Calculated properties

Compound	Space group	Case	Functional	Remark	Electron band mass [m_0]
Sc3V3N8	P-6	-	DFT-r2SCAN	-	2.05
Cd₁₀SSe₈Te	No. 8	-	DFT-PBEsol	doubtful: the gap is so narrow that the bands may be inverted	0.05
Ta₃VO₁₀	No. 6	-	DFT-PBE	doubtful	2.86
CaMg₂Bi₂	No. 164	uniaxially strained by +1.5% along [0001]	DFT (LDA)	doubtful	0.05